Calculated properties

r²SCAN run on Mg12Au2Ga5 intermetallic (No. 12) finished: energy of formation = -0.2 eV/atom
r2SCAN+rVV10 run on rubidium potassium palladium oxide Rb2KPdO2 (No. 58) finished: electron mass (along a) = 19 m_e, electron mass (along c) = 30 m_e
r²SCAN run on holmium palladium sulfide HoPd3S4 (No. 223) finished: elastic constant (C11) = 175 GPa, elastic constant (C12) = 89.4 GPa, elastic constant (C44) = 20.9 GPa
r²SCAN run on Sc3CoRu2 intermetallic (No. 123) finished: shear modulus = 58.7 GPa, Young's modulus = 153 GPa, Poisson ratio = 0.30, density = 6.82 g/cm³, hydrostatic bulk modulus = 130 GPa, universal anisotropy index = 0.37